Crystal & Case & Functional & Remark & Result \\
\hline
Si(100)-(2×1), with one Cl on each dimer atom & one impact of a neutral 25 eV Xe atom, incident along the normal, on a line that passes 1.91 Å from Si 1.2 Å below the top and 0.14 Å from Si 2.5 Å below the top, slab at 0 K, depths below the host's highest atom, negative above it & r²SCAN molecular dynamics & one trajectory, not a mean & projectile kinetic energy at 576.7 fs 0.11 eV \\
clean monoclinic HfO2(-111) surface & one impact of a neutral 5 eV Cl atom, incident along the normal, on a line that passes 0.80 Å from O 1.2 Å below the top and 1.59 Å from Hf 1.2 Å below the top, slab at 0 K, at the moment of the greatest force on the projectile & r²SCAN molecular dynamics & the total energy wasn't well conserved; one trajectory, not a mean & projectile kinetic energy 0.31 eV \\
freestanding monolayer h-BN & one impact of a neutral 5 eV O atom, incident along the normal, on a line that passes 0.71 Å from B at the top and 0.73 Å from N at the top, slab at 0 K, at the moment of the greatest force on the projectile & r²SCAN molecular dynamics & the total energy wasn't well conserved; one trajectory, not a mean & projectile kinetic energy 2.00 eV \\
hydroxylated α-Al2O3(0001), with 15.3 bridging OH per nm² & one impact of a neutral 25 eV Ar atom, incident along the normal, on a line that passes 1.44 Å from H 0.8 Å above the top and 0.95 Å from O at the top, slab at 0 K, depths below the host's highest atom, negative above it & r²SCAN molecular dynamics & the total energy wasn't well conserved; one trajectory, not a mean & projectile kinetic energy at 1.2 fs 25.03 eV; projectile kinetic energy at 7.1 fs 24.97 eV; projectile kinetic energy at 13 fs 24.13 eV; projectile kinetic energy at 19 fs 19.87 eV; projectile kinetic energy at 22.8 fs 15.10 eV; projectile kinetic energy at 26.9 fs 10.63 eV \\
Si0.5Ge0.5(100)-(2×1), with one Cl on each dimer atom & one impact of a neutral 35 eV Ar atom, incident along the normal, aimed at a point 0.1 Å from the highest Si atom, on a line that passes 0.64 Å from Cl 1.9 Å above the top and 0.10 Å from Si at the top, slab at 0 K, depths below the host's highest atom, negative above it & r²SCAN molecular dynamics & one trajectory, not a mean & projectile kinetic energy at 1 fs 35.01 eV; projectile kinetic energy at 6 fs 34.93 eV; projectile kinetic energy at 11 fs 33.98 eV; projectile kinetic energy at 16.2 fs 28.03 eV; projectile kinetic energy at 22.6 fs 11.87 eV; projectile kinetic energy at 24.4 fs 9.38 eV \\
restructured form of amorphous SiO2 with F & one impact of a neutral 25 eV F atom, incident along the normal, on a line that passes 0.56 Å from F 1.4 Å below the top and 0.92 Å from Si 2.3 Å below the top, slab at 0 K, depths below the host's highest atom, negative above it & r²SCAN molecular dynamics & one trajectory, not a mean; a learned potential made the glass & projectile kinetic energy at 0.6 fs 25.02 eV; projectile kinetic energy at 4.5 fs 25.05 eV; projectile kinetic energy at 8.5 fs 23.96 eV; projectile kinetic energy at 13.8 fs 9.11 eV; projectile kinetic energy at 21.3 fs 6.22 eV; projectile kinetic energy at 29.9 fs 3.91 eV \\
rearranged amorphous Si3N4 with NH2 and NH groups & one impact of a neutral 25 eV O atom, incident along the normal, on a line that passes 1.12 Å from N 4.2 Å below the top and 0.41 Å from Si 5.2 Å below the top, slab at 0 K, depths below the host's highest atom, negative above it & r²SCAN molecular dynamics & one trajectory, not a mean; a learned potential made the glass & projectile kinetic energy at 0.5 fs 25.08 eV; projectile kinetic energy at 4.1 fs 25.13 eV; projectile kinetic energy at 7.8 fs 25.18 eV; projectile kinetic energy at 11.4 fs 25.22 eV; projectile kinetic energy at 15 fs 25.25 eV; projectile kinetic energy at 18.6 fs 25.39 eV \\